Calculated properties

* α-cristobalite SiO2(101) surface with 4.9 single silanol groups per nm², surface O atom (bonded to Si, and to Al of the adsorbate; 0.3 Å below the adsorbate-free surface's top heavy atom) beside the adsorbed product of the step O-AlMe(OiPr)* + H → O-Al(OiPr)(CH2)* + H2 (earlier: AlMe2(OiPr) monomer binds at O-H and loses Me as CH4), at a coverage of 0.61/nm²: r2SCAN+rVV10 (remark: the product may have lower forms) bond length O-Si 1.59 Å, bond length O-Al (to the adsorbate) 1.72 Å